AlAs4BGa2 (Cm), (010)-oriented surface, slab thickness = 9.6 Å
functional: HISS
computed band gap: 1.47 eV

SrRhCoAs2 (I-4m2)
functional: PET-OMat-S (machine-learned potential)
lowest zone-centre optic mode frequency (negative when imaginary): 98.14 cm⁻¹